1. Ni2Cu13 (P-1, triclinic): PBEsol atomic volume 11.2 Å3/atom
2. (010) MgPtPd4 surface (Cmmm, orthorhombic), 5.8 Å thick: HISS work function Φ 5.04 eV
3. (11-20) Ba2AuCuAs2 surface (P-6m2, hexagonal), 4.4 Å thick: HSE06 theoretical minimum direct energy gap 1.417 eV
4. (0001) MoGe2 surface (P6222, hexagonal), 9.0 Å thick: HSE06 work function Φ 4.18 eV
5. (001) CrSbSe surface (P213, cubic), 6.3 Å thick: r2SCAN surface formation energy 0.61 J/m²
6. (010) Ti5V3C2N2 surface (Cm, monoclinic), 10.2 Å thick: r2SCAN average distance from each atom to its closest neighbor 2.019 Å, z_max − z_min of the slab's atomic positions 9.616 Å, separation of the closest pair of atoms 1.972 Å
7. Nb8Sn (I4/mmm): r2SCAN electronic density of states near the Fermi level (within about 0.4 eV) 1.016 states/eV per atom
8. LiSc2NbN4 (Fmm2, orthorhombic): B3PW91 theoretical maximum bandgap in the neighbourhood of the Fermi energy 2.014 eV, theoretical E_gap (HOMO-LUMO) 2.014 eV